Simulation summary

With r²SCAN+rVV10, we obtain for Fe₂SBr₂ in Pnma a site magnetic moment (max.) of 3.37 μB, a magnetization of 0.00 T and a min(E_non-FM) − EFM of -98 meV per magnetic atom.